CrRh$_6$Ru$_2$ (space group C2/m), +2.4% biaxial strain in the (001) plane | HSE06 | density of states within about 0.2 eV of the Fermi energy 0.790 states/eV per atom | strain energy 26.60 meV per atom | mean in-plane normal stress in the tension-positive convention 12.62 GPa
AlLa$_4$Zn$_2$ (space group R-3m) | r2SCAN | density of states within about 0.2 eV of the Fermi energy 0.974 states/eV per atom | Voigt–Reuss–Hill shear modulus 10.31 GPa | Young's modulus E in the Hill approximation 28.38 GPa | single-crystal elastic constant C11 60.70 GPa | single-crystal elastic constant C12 38.76 GPa | single-crystal elastic constant C13 15.57 GPa